Calculated properties

Within r2SCAN+rVV10, Rb2CuCl4 (Cmce) is found to have a nearest neighbours (Cu–Cl) of 2.27 Å and a nearest neighbours (Rb–Cl) of 3.25 Å.